Cu12Al3Sn [P-6m2] was studied in DFT (LDA) (remark: doubtful: it includes the strain energy of another functional's geometry), where its ΔE_mix vs. P63/mmc Cu3Sn and P63/mmc Cu3Al equals 16.52 meV/atom.